Simulation summary

triclinic Li$_2$Se$_2$ (P-1, no. 2) by r2SCAN+rVV10 => formation energy -1.0 eV atom⁻¹
orthorhombic Si$_2$ThW (Pnma, no. 62) by LDA => formation energy -0.5 eV atom⁻¹
cubic Cu$_{63}$Re (Fm-3m, no. 225) by r²SCAN => formation energy 0.0 eV atom⁻¹
monoclinic NiPdTe (P2$_1$/m, no. 11), no spin by r²SCAN => formation energy -0.2 eV atom⁻¹